crystal & space group & case & theory & remark & result \\
\hline
Sc$_2$ZrO & Cmmm, no. 65 & Xe$_{\mathrm{i}}^{0}$ center, 36-atom host supercell, chemical potentials taken from the elemental phases & r²SCAN & - & energy of formation 7.53 eV \\
SnPtS2Se2 & C2 & Ga substituting for Sn, 25% Ga & r²SCAN & - & lattice constant a 8.356 Å; lattice constant b 8.423 Å; cell parameter along the c axis 5.021 Å; ⟨d⟩ from the doped site to its 6 NNs 2.882 Å; ΔV$_{atom}$/V$_{atom}$ -3.256 % \\
K$_2$Cu$_3$Ge$_5$O$_{14}$ & P$\bar{1}$, no. 2 & Ga$_{\mathrm{Ge}}$ center (site 3 of 3), substitution level 1/5 & MS0 & doubtful & calculated max. energy gap near E$_F$ 0.561 eV \\
YScN$_2$ & C2/m, no. 12 & V$_{\mathrm{Y}}^{0}$ center (site 1 of 2), 32-atom host supercell, chemical potentials taken from the elemental phases & MACE-MPA-0+D3(BJ) (machine-learned potential) & - & energy of formation 7.93 eV \\
Ag$_4$Al$_3$ & R3, no. 146 & - & HSE & - & B$_0$ 91 GPa \\
LaY4Se5 & R-3m & (11-20) surface, 6.1 Å film & HSEsol & - & average DOS within approximately ±0.2 eV of the Fermi level 0.493 states/eV per atom \\
Ta$_2$PtAl$_3$ & R$\bar{3}$m, no. 166 & Pt$_{\mathrm{Al}}^{0}$ center, 24-atom host supercell, chemical potentials taken from the elemental phases & HSE & doubtful: it includes the strain energy of another functional's geometry & energy of formation -0.07 eV \\
Ba$_2$MnB$_2$O$_6$ & C2/m, no. 12 & - & HISS & not the ground state & magnetization M 0.45 μB per atom \\
In$_6$GaN$_7$ & R$\bar{3}$, no. 148 & - & HSE & - & calculated max. energy gap near E$_F$ 1.147 eV; calculated gap between the highest occupied and lowest unoccupied levels 1.147 eV \\
Hf$_2$TiSiGe & Cm, no. 8 & - & r²SCAN & - & mean Si–neighbor distance (9 nearest neighbors) 2.730 Å; mean Ge–neighbor distance (9 nearest neighbors) 2.746 Å \\
Al$_5$PSb$_3$As & Cm, no. 8 & - & GGA-PBEsol & - & formation energy -0.23 eV/atom \\
SnSi$_6$C$_4$Ge$_3$ & P1, no. 1 & Al$_{\mathrm{Si}}$ center (site 1 of 6), substitution level 1/18 & SevenNet-l3i5 (machine-learned potential) & doubtful: it relaxed to a cell whose proportions differ from the given one's by over 8% & substitution energy E$_{sub}$ -0.78 eV \\
Zr$_5$TaGe$_4$ & P4/m, no. 83 & - & GGA-PBEsol & - & average DOS within approximately ±0.4 eV of the Fermi level 0.624 states/eV per atom \\
TiCuAl & Amm2, no. 38 & - & r²SCAN & - & lattice constant a 8.068 Å; lattice constant b 5.055 Å; cell parameter along the c axis 8.534 Å \\
Cu$_2$SiSe$_3$ & Cmc2$_1$, no. 36 & Bi$_{\mathrm{Si}}$ center, substitution level 1/6 & HSE & doubtful: it includes the strain energy of another functional's geometry & substitution energy E$_{sub}$ 1.78 eV \\
NbW$_3$Co$_8$ & P$\bar{4}$m2, no. 115 & - & r²SCAN & - & atomic volume 12.5 Å^3/atom \\